First-principles data

Crystal & Symmetry & Method & Remark & ΔH$_{mix}$ relative to Nb$_2$AlC (P63/mmc) and Nb$_2$SiC (P63/mmc) [meV atom⁻¹] \\
\hline
AlNb$_{12}$Si$_5$C$_6$ & P-62m & WC & doubtful: it includes the strain energy of another functional's geometry & 6.563 \\